First-principles data

- perovskite-type BaTiO3 in which lead replaces 1 of the barium atoms in 8 formula units, stress-free: r2SCAN+rVV10 (remark: not checked against measurements) energy relative to 0.875 perovskite BaTiO3 + 0.125 perovskite PbTiO3 9.3 meV per formula unit